amorphous SiO2 with 4.1 OH per nm², reaction O-H* + Hf(NMe2)4 → O-Hf(NMe2)3* + HNMe2 (Hf(NMe2)4 = tetrakis(dimethylamido)hafnium) at a full inhibitor layer of butylphosphonic acid (bound by BuPO3H2 + OH* → PC4H10O3* + H2O; 3.4 per nm²), less one molecule per cell,, 1.45 nm² cell
functional: ωB97M-V//r2SCAN+rVV10
remark: not checked against measurements; one patch of a glass that a learned potential made; the slab has a lower form
reaction energy from the separated reactants to the adsorbed products: -1.57 eV

dissociation of adsorbed MoF5 into adsorbed MoF4 and F on B-precovered Mo(110) (23.2 B atoms per nm²), surface cell area 1.12 nm²
functional: harmonic transition-state theory on r2SCAN+rVV10//rev-vdW-DF2
remark: the same calculation in rev-vdW-DF2 missed its lab check on clean surfaces' barriers; an adsorbed state may be short-lived; a ligand has nearly left the adsorbed molecule; the saddle has no imaginary mode on a rigid slab
log10 of the reverse reaction rate per site in s⁻¹ at unit coverages and 300 °C: -0.5